First-principles data

| crystal | symmetry | method | remark | result |
|---|---|---|---|---|
| Ga₂ZnAu₄ | No. 166 | DFT (r2SCAN) | - | states at the Fermi level per eV per atom of its element (Au 5d) 0.087; states at the Fermi level per eV per atom of its element (Zn 3d) 0.007; states at the Fermi level per eV per atom of its element (Ga 4s) 0.13; states at the Fermi level per eV per atom of its element (Ga 4p) 0.35 |
| ThCs₂Cl₄F₂ | No. 12 | r²SCAN+rVV10 | - | electron effective mass 16.00 electron masses |
| Sn₄Hf₅ | No. 193 | DFT (r2SCAN) | metallic, and in good metals electrons carry most of the heat | bulk over shear modulus 1.72; longitudinal sound speed 4.25 km/s; transverse sound speed 2.43 km/s; mean sound speed 2.70 km/s; Debye temperature 289 K; minimum lattice thermal conductivity 0.65 W/(m K) |
| TaNb2C2 | Immm | DFT (r2SCAN) | - | mean Bader basin volume (Ta) 15.3 Å³; mean Bader basin volume (Nb) 13.6 Å³; mean Bader basin volume (C) 11.4 Å³ |
| Zr₆RhBr₁₅ | No. 229 | r²SCAN + spin-orbit coupling | - | conduction spin splitting coefficient α 0.00 eV Å |
| InHg₂AgS₄ | No. 121 | r²SCAN+rVV10 | - | electrons per atom (filled shells, In 5p) 1.6; electrons per atom (filled shells, S 3p) 4.9; band centre from the valence band top (filled shells, S 3p) -2.92 eV |
| AmClF | No. 129 | DFT (r2SCAN) | - | nearest neighbours (Am–F) 2.53 Å; nearest neighbours (Am–Cl) 3.04 Å |
| Y3Co4Ge4 | Immm | DFT (r2SCAN) | - | mean Bader charge (Y) 1.71 e; mean Bader charge (Co) -0.51 e; mean Bader charge (Ge) -0.77 e |